Computed values

indium phosphide in F-43m, cubic, in shear on (111) along [1-10], other stresses relaxed; DFT (r2SCAN); distance between the In-P neighbours that the load stretches most (at 17.5% shear strain) 2.581 Å; distance between the In-P neighbours that the load stretches most (at 21% shear strain) 2.591 Å; distance between the In-P neighbours that the load stretches most (at 24.5% shear strain) 2.602 Å; distance between the In-P neighbours that the load stretches most (at 28% shear strain) 2.613 Å; distance between the In-P neighbours that the load stretches most (at 31.5% shear strain) 2.626 Å; distance between the In-P neighbours that the load stretches most (at 35% shear strain) 2.639 Å